Crystal, Symmetry, Case, Theory, Remark, Result
bare AlN(101̄0) surface, -, "surface N atom (bonded to 2 Al, and to Mo of the adsorbate; 0.2 Å above the adsorbate-free surface's top heavy atom) beside reacted MoF6 (split into F4Mo (on Al and N) and 2 × F (on Al)), adsorbed at a surface density of 1.08 × 10¹⁴ per cm²", r2SCAN on r2SCAN+rVV10 geometries, other products may be lower, Bader charge of N (ground state) -1.34 e
HfZrO₄, Pc, "Co_Hf, polar orthorhombic phase, Hf and Zr in alternate (001) planes, charge -1, spin 2, about C1 symmetry, nucleus: O with 1 Co at 1.86 Å, 1 Hf at 2.19 Å and 1 Zr at 2.23 Å, 1.86 Å from the atom with the most spin", HSE06 hybrid DFT, -, isotropic ¹⁷O hyperfine coupling a -17.9 MHz; axial ¹⁷O hyperfine coupling b (A∥ = a + 2b) 3.04 MHz; quadrupole coupling eQVzz/h of ¹⁷O -2.58 MHz; field-gradient asymmetry η 0.81; net spin on the atom (in its Voronoi cell) 0.273 electrons; net s spin on the atom (in its PAW sphere) 0.010 electrons
polar orthorhombic (Pca21) HfO2 with C on 1.56% of the anion sites and compensating vacancies on 1.56% of the O sites, -, "stress-free, Hf32CO62 cell", r2SCAN+rVV10, -, mean Born effective charge of Hf 5.18 e; mean Born effective charge of O -2.62 e; mean Born effective charge of C -3.35 e
bare Pd(111) surface, -, "Si atom (in Cl2Si; bonded to 2 Cl, and to 3 Pd of the surface) of reacted SiH2Cl2 (split into Cl2Si (on Pd) and 2 × H (on Pd)), adsorbed at a surface density of 0.95 × 10¹⁴ per cm²", r2SCAN on r2SCAN+rVV10 geometries, other products may be lower, "Bader charge of Si (ground state) 2.11 e; Bader charge of Si (with the core hole, counting its charge) 1.16 e; adsorbate's gain of Bader electrons with the core hole (which overstates the charge transfer) 1.52"
grain boundary diffusion of Co along the Σ5 (210)[001] symmetric tilt grain boundary in fcc Ir, -, -, r2SCAN meta-GGA, this method missed its lab check, segregation energy from its most stable site in bulk Ir (negative if bound) -0.21 eV
amorphous InGaZnO4 of low density (5.24 g/cm³), -, "In atom (bonded to 5 O; 3.12 Å from the defect) at an O vacancy with one H 2.8 Å away (charge -1; as H on metal; the missing O was bonded to 2 Ga and 2 Zn; the metals nearest to the vacant site are Ga at 1.5 Å, Ga at 1.6 Å, Zn at 2.5 Å, Zn at 2.8 Å and Ga at 3.6 Å)", HSE06 on r2SCAN geometries, "such values missed their lab check, which had only other elements; a learned potential made the glass; metals trap two of the electrons, and in HSE06 such forms are almost never as stable as charge +1", quadrupole coupling C_Q of ¹¹⁵In -219 MHz
β-Ga₂O₃, C2/m, "Ti_Ga-Zn_Ga pair, lowest formation energy configuration for each q", r2SCAN meta-GGA, the supercell may bias an open shell's anisotropy; not checked against measurements, "slope of the formation energy with tensile biaxial strain in the (001) plane (charge +1, Fermi level at the valence band top) -95 meV/%; slope of the formation energy with tensile strain under uniaxial stress along [100] (charge +1, Fermi level at the valence band top) -38 meV/%"
4H-SiC, -, "Si_C-Si_C pair, lowest formation energy configuration for each q", r2SCAN meta-GGA, its two charges lie on unlike sites or axes; not checked against measurements, transition level above valence band (+1/0) 0.88 eV; pressure coefficient of the transition level's height above the valence band (+1/0) 11 meV/GPa; pressure coefficient of the transition level's depth below the conduction band (+1/0) -9 meV/GPa
bare GeO₂(110) in the rutile structure, -, "ordered monolayer of the thiol C4H10S (R-SH → RS* + H*, R = butyl, H* on a surface anion), areal density 2.8 nm⁻², 1-molecule supercell", BEEF-vdW on rev-vdW-DF2 geometries, not checked against measurements; sensitive to the slab's thickness, "reaction energy per molecule (from the uncoated surface and the gas, negative if favourable) -1.32 eV"
zincblende ZnSe, -, "Pd_Zn, μi = μi(pure element) for every species", HSE06 hybrid DFT, a hybrid suits this metal reservoir poorly; not checked against measurements, formation energy with Fermi level in mid gap 2.30 eV; most stable charge with Fermi level in mid gap 0.00 e; formation energy with Fermi level at valence band top (charge +1) 2.00 eV; formation energy with Fermi level at valence band top (charge 0) 2.30 eV; formation energy with Fermi level at valence band top (charge -1) 3.59 eV
gallium solute at the Σ3[11̄0](111) symmetrical tilt grain boundary in body-centered cubic molybdenum, -, "minimum-energy interstitial configuration, one solute per 0.69 nm²", r2SCAN meta-GGA, this method missed its lab check, segregation energy from a substitutional site in bulk Mo (negative if bound) -0.02 eV
bare monoclinic ZrO2(-111), -, "ligand transfer O* + PCl3 → O-PCl2* + Cl*, which hands Cl to a top Zr atom (originally bonded to 6 O), 1.33 nm² cell", rev-vdW-DF2//r2SCAN+rVV10, not checked against measurements; other bonds change too, reaction energy (from the separated reactants to the product) -2.43 eV
Ru2Al3, I4/mmm, "Ge on Al's site, the lowest of the inequivalent sites", PBEsol on r2SCAN geometries, not checked against measurements, solution energy (against bulk Ge and bulk Al) 0.33 eV
α-cristobalite SiO2(101) with 4.9 single silanols per nm², -, "band of the torsion of OH bonded to Si (one mode per cell) at the reacting site after the step O-HfBr3* + H → O-HfBr2* + HBr (earlier: HfBr4 binds at O-H and loses Br as HBr), 1.6 nm² cell", r2SCAN+rVV10, such values missed their lab check in r2SCAN+rVV10; the product may have lower forms, harmonic wavenumber 521 cm-1; harmonic wavenumber with D in place of H 375 cm-1
insertion channel of the gas-phase GeH₂ + InF₃ reaction leading to In(GeH₂F)F₂, -, -, PBE0-D3(BJ)//ωB97X-D3(BJ), -, reaction enthalpy at 298 K -253.9 kJ/mol
the reaction cyclo[C(CH2CH3)CH2CH2CH2CH]* → cyclo[C(CH2CH3)CH2CH2CHCH]* + H* on Al-terminated NiAl(100), -, -, RPBE//rev-vdW-DF2, -, activation barrier from the adsorbed reactant 0.91 eV; energy of the transition state relative to the gas-phase reactant 0.49 eV
interstitial F in a TiN(001)/m-HfO₂(010)/TiN(001) stack with an excess of 7.5 O per nm², -, "located in the electrode at a distance of 2.4 Å from interface #1, areal concentration 9.4×10¹³ cm⁻²", LAK, one site in one model; the defect moves or rebonds away from this site; includes a wider rearrangement of the stack; only its sign was checked against measurements, shift of the electron barrier (positive if the effective work function rises) 0.02 eV
InAs (F-43m) with Pb replacing 1.56% of the In atoms (2.8×10²⁰ cm⁻³), -, "ordered neutral dopants, r2SCAN+rVV10 lattice parameters of the pristine host, spin-orbit coupling neglected", LAK on r2SCAN geometries, "not checked against measurements; dopant states pin the Fermi level, so the carrier count is an estimate", shift of the valence band edge on doping (aligned at the host's cores) -0.005 eV; spectral weight kept by the valence band edge 100 %; share of the valence band edge on Pb 0.4 %; spin splitting of the valence band edge (minority minus majority) 0.009 eV; shift of the conduction band edge on doping (aligned at the host's cores) -0.129 eV; spectral weight kept by the conduction band edge 69 %
fcc Cu (perfect crystal), -, "(771) planes pulled apart along their normal at 0 K, in-plane lattice constrained, no shear, smallest repeat cell with slip ruled out, positive for tension", RPBE, -, normal stress (at 18% strain) 15.3 GPa; normal stress (at 21% strain) 15.9 GPa; normal stress (at 24% strain) 16.3 GPa; normal stress (at 27% strain) 16.5 GPa; normal stress (at 30% strain) 16.6 GPa; normal stress (at 33% strain) 16.6 GPa
Li replacing Al at the 180° (101̄0) DW in wurtzite-phase AlN, -, "inversion boundary IDB* with zigzag structure, defect with q = -2, periodic wall area 185 Å² per defect", r2SCAN+rVV10, -, shortest bond of Li (at its best place at the wall) 1.98 Å; Bader charge of Li (at its best place at the wall) 0.87 e; shortest bond of Li (in its preferred domain) 2.02 Å; Bader charge of Li (in its preferred domain) 0.87 e
In-Zn-O in the amorphous phase (In:Zn at. ratio 1:2), -, "O atom (bonded to 1 In and 3 Zn; 2.76 Å from the defect) at an O vacancy holding two H (charge 0; as two H on metals; the missing O was bonded to 2 In and 2 Zn; nearest metals Zn at 1.9 Å, In at 2.4 Å, Zn at 2.6 Å, In at 2.8 Å and Zn at 3.0 Å)", LAK on r2SCAN geometries, such values missed their lab check; a learned potential made the glass, quadrupole coupling C_Q of ¹⁷O -1.92 MHz
c-Si, -, "In_Si-Crᵢ pair, charge 0, spin 5/2, about C3v symmetry, nucleus: Cr with 9 Si at 2.50 to 2.81 Å and 1 In at 2.64 Å, part of the defect and with the most spin", DD-PBE0 on HSE06 geometries, -, net spin on the atom (in its Voronoi cell) 3.726 electrons
β-ZrF₄(100) decorated with a single ZrF₄ unit, -, "reaction Zr(tfac)3* + F* + Htfac(g) → Zr(tfac)4* + HF(g) (tfac = trifluoroacetylacetonate) at the added Zr atom (originally bonded to 6 F), 1.54 nm² surface cell", r2SCAN+rVV10, not checked against measurements; a state may be metastable; crowded by its periodic images, reaction energy of the ligand's uptake 0.87 eV
Co_Zr in free-standing monolayer 1T-ZrS₂, -, -, HSE06 hybrid DFT, "such sites, shapes and spins missed their lab check", "net spin moment (charge 0) 3 μB; distance from the Co atom to its nearest neighbour, S (charge 0) 2.32 Å; Bader charge of the Co atom (charge 0) 1.00 e; net spin moment (charge -1) 2 μB; distance from the Co atom to its nearest neighbour, S (charge -1) 2.37 Å; Bader charge of the Co atom (charge -1) 1.04 e"